Simulation summary

compound	symmetry	system	functional	remark	result
the aqueous cleavage of the Si-O bond of Si(CH=CH2)(CH3)2-OSiH3 (a cluster model of a silylated oxide or low-k film) by HF2⁻	-	3 further explicit waters, etchant at 1 mol/L, an alternative to the lowest path found, direct path with no adduct	LC-ωPBE-D3(BJ)/SMD//B3LYP-D4	this method missed its lab check	ΔG‡ at 25 °C (maximum rise in G from the reactants or any prior minimum) 83.5 kJ mol⁻¹
ordered Hf0.5Zr0.5O2	Pc	W atom occupying a Hf lattice site adjacent to a vacancy on the O sublattice, polar orthorhombic phase, Hf and Zr in alternate (001) planes, charge -1, spin 1/2, on the O site with 1 Hf and 2 Zr at a mean 2.11 Å, about C1 symmetry, nucleus: W with 5 O at 2.02 to 2.28 Å and 1 Zr at 2.81 Å, part of the defect and with the most spin	r2SCAN on HSE06 geometries	this charge is never the stable one; the ground state is unsure	Voronoi spin population of the atom 0.802 electrons
α-quartz SiO2 (10-10) slab, vicinal silanol coverage 7.6 nm⁻²	-	etch step (*O)Si(OH)3 + H2O(g) → *OH + Si(OH)4(g) (H2O breaking the last Si-O back bond; once the site has reacted with 2 H2O), 1.31 nm² supercell	r2SCAN+rVV10	not checked against measurements	energy change on adsorption of the intact reactant (negative if bound) -0.82 eV; overall reaction energy (isolated reactants to isolated products) 0.79 eV; adsorbed product complex energy with respect to the isolated reactants -0.28 eV; desorption energy E_des of the volatile product 1.07 eV
zinc monoxide	-	Cu atom occupying a Zn lattice site adjacent to an In atom occupying a Zn lattice site, charge +1, spin 1/2, about C1 symmetry, nucleus: O with 1 Cu at 1.91 Å and 3 Zn at 1.95 to 2.01 Å, 1.91 Å from the atom with the most spin	PBEsol on HSE06 geometries	-	¹⁷O isotropic hyperfine coupling constant -11.8 MHz; ¹⁷O anisotropic hfi parameter (A∥ − a)/2 -15.6 MHz; Voronoi spin population of the atom 0.095 electrons